Simulation summary

formula	space group	system	method	result
4H-SiC	P63mc	interstitial F next to interstitial O, 4H polytype, charge -1, Cs symmetry, atom: the defect's F, with 3 Si, 1 O and 3 C as neighbours	r2SCAN	single-atom spring constant k_max along the stiffest direction with all other atoms clamped 17.6 eV/Å²; second-largest eigenvalue of the single-atom Hessian (all other atoms frozen) 14.1 eV/Å²; self-force constant along the softest principal axis with the rest of the lattice frozen 11.5 eV/Å²
monoclinic HfO2	P21/c	S on O's site next to interstitial H, charge +3, at a 3-fold site of O, C1 symmetry, atom: the defect's H, with 1 O and 1 Hf as neighbours	r2SCAN	single-atom spring constant k_max along the stiffest direction with all other atoms clamped 43.2 eV/Å²; second-largest eigenvalue of the single-atom Hessian (all other atoms frozen) 2.96 eV/Å²; self-force constant along the softest principal axis with the rest of the lattice frozen 2.22 eV/Å²; harmonic ZPE(H) − ZPE(D) 90 meV